{"formula": "FeAl3Si2", "sg": "#60", "case": "cobalt substitutional on iron, 1/4 substitution", "xc": "PBEsol", "ΔE_sub [eV]": -0.03}
{"formula": "Sb2AsS2", "sg": "C2/m", "case": "Mo substituting for Sb (3-fold site), 1 in 12", "xc": "SevenNet-0 (machine-learned potential)", "remark": "doubtful: it includes the strain energy of another functional's geometry", "ΔE_sub [eV]": 0.46}
{"formula": "Ag3Cu4", "sg": "#139", "case": "platinum substitutional on silver (12-fold site), 1/15 substitution", "xc": "mBEEF", "remark": "doubtful: it includes the strain energy of another functional's geometry", "ΔE_sub [eV]": 0.01}
{"formula": "Zr2TiSe3Te3", "sg": "#8", "case": "bromine substitutional on selenium (next to 3 Zr), 1/9 substitution", "xc": "HSE06+D3(BJ)", "ΔE_sub [eV]": -0.11}
{"formula": "TaWS3Se", "case": "nitrogen substitutional on sulfur (site 1 of 3) in a sheet, 1/18 substitution", "xc": "r2SCAN", "ΔE_sub [eV]": 1.63}
{"formula": "TaPt3Se8", "sg": "#164", "case": "phosphorus substitutional on selenium (site 2 of 4), 1/24 substitution", "xc": "rVV10", "ΔE_sub [eV]": 0.45}
{"formula": "Pd3Cu3In2", "sg": "#47", "case": "platinum substitutional on palladium (site 2 of 3), 1/12 substitution", "xc": "PBEsol", "ΔE_sub [eV]": -0.02}
{"formula": "Mn2CoAl", "sg": "F-43m", "case": "Sn substituting for Co, 1 in 8", "xc": "PBEsol", "remark": "doubtful", "ΔE_sub [eV]": 2.68}
{"formula": "BeTe", "sg": "#136", "case": "sulfur substitutional on tellurium, 1/16 substitution", "xc": "SCAN", "remark": "doubtful: it includes the strain energy of another functional's geometry", "ΔE_sub [eV]": -1.15}
{"formula": "AgCNS", "sg": "#58", "case": "selenium substitutional on nitrogen, 1/8 substitution", "xc": "PET-OMat-S (machine-learned potential)", "ΔE_sub [eV]": 1.30}
{"formula": "tetradymite-type Sb2SeTe2", "case": "lithium substitutional on antimony, 1/14 substitution", "xc": "rVV10", "remark": "doubtful", "ΔE_sub [eV]": -0.56}
{"formula": "anorpiment (As2S3)", "case": "antimony substitutional on arsenic (site 1 of 4), 1/16 substitution", "xc": "HSE06+D3(BJ)", "remark": "doubtful: it includes the strain energy of another functional's geometry", "ΔE_sub [eV]": -0.24}
{"formula": "Ca3Pt2Rh2Ge4", "sg": "C2/m", "case": "Sn substituting for Ge (3-fold site), 1 in 12", "xc": "HSE06", "ΔE_sub [eV]": 0.43}
{"formula": "scheelite LaNbO4", "case": "ruthenium substitutional on niobium, 1/8 substitution", "xc": "PET-OMat-S (machine-learned potential)", "ΔE_sub [eV]": 7.04}
{"formula": "Ge6Si3C", "sg": "#8", "case": "tin substitutional on germanium (site 3 of 6), 1/18 substitution", "xc": "r2SCAN", "ΔE_sub [eV]": 0.74}
{"formula": "MgSn5Te6", "sg": "C2/m", "case": "Bi substituting for Sn (site 2 of 3), 1 in 15", "xc": "r2SCAN", "remark": "doubtful", "ΔE_sub [eV]": 0.68}
{"formula": "CaCoSi", "sg": "#129", "case": "gold substitutional on cobalt, 1/8 substitution", "xc": "HSE06", "ΔE_sub [eV]": 0.41}
{"formula": "L12 Pd3Sn", "sg": "#221", "case": "lead substitutional on tin, 1/8 substitution", "xc": "HSE06", "ΔE_sub [eV]": 0.80}
{"formula": "BaLa2Se3", "sg": "#164", "case": "tellurium substitutional on selenium (next to 3 Ba and 3 La), 1/12 substitution", "xc": "r2SCAN+SOC", "remark": "doubtful: it includes the strain energy of another functional's geometry", "ΔE_sub [eV]": 0.88}
{"formula": "YFe4As2", "sg": "#136", "case": "germanium substitutional on arsenic, 1/8 substitution", "xc": "PET-OMat-S (machine-learned potential)", "ΔE_sub [eV]": 0.38}
{"formula": "K3TaSe2Po2", "sg": "Fmm2", "case": "Hf substituting for Ta, 1 in 4", "xc": "PBEsol", "ΔE_sub [eV]": -0.52}
{"formula": "NbSi2C3", "sg": "Cm", "case": "B substituting for C (next to 2 Nb and 2 Si), 1 in 15", "xc": "PBEsol", "ΔE_sub [eV]": 0.59}
{"formula": "GaAlP2", "sg": "C2", "case": "Pb substituting for Al (site 2 of 3), 1 in 9", "xc": "HSE06", "remark": "doubtful: it includes the strain energy of another functional's geometry", "ΔE_sub [eV]": 3.07}
{"formula": "full-Heusler HfNi2Sn", "sg": "Fm-3m", "case": "Sc substituting for Hf, 1 in 8", "xc": "HSE06", "ΔE_sub [eV]": -0.34}
{"formula": "Sc3InC", "sg": "R-3m", "case": "B substituting for C, 1 in 7", "xc": "WC", "remark": "doubtful: it includes the strain energy of another functional's geometry", "ΔE_sub [eV]": 1.72}
{"formula": "KBO2", "sg": "#167", "case": "tin substitutional on boron, 1/12 substitution", "xc": "MACE-MPA-0 (machine-learned potential)", "ΔE_sub [eV]": 4.61}
{"formula": "HfTaGaC", "sg": "#164", "case": "germanium substitutional on gallium, 1/8 substitution", "xc": "PET-OMat-S (machine-learned potential)", "ΔE_sub [eV]": -0.15}
{"formula": "K5CoSeO2", "sg": "P4/mmm", "case": "As substituting for Se, 1 in 4", "xc": "HSE06", "remark": "doubtful: it includes the strain energy of another functional's geometry", "ΔE_sub [eV]": 3.09}
{"formula": "rock-salt SnTe", "case": "nickel substitutional on tin, 1/16 substitution", "xc": "r2SCAN", "ΔE_sub [eV]": 1.34}
{"formula": "3R-YCuO2", "case": "mercury substitutional on copper, 1/7 substitution", "xc": "r2SCAN", "ΔE_sub [eV]": 1.71}
{"formula": "delafossite CuAlO2", "sg": "#166", "case": "iridium substitutional on aluminum, 1/7 substitution", "xc": "BLYP", "remark": "doubtful: it includes the strain energy of another functional's geometry", "ΔE_sub [eV]": 6.93}
{"formula": "TlGeI3", "sg": "#62", "case": "magnesium substitutional on thallium, 1/8 substitution", "xc": "r2SCAN+rVV10", "ΔE_sub [eV]": 0.69}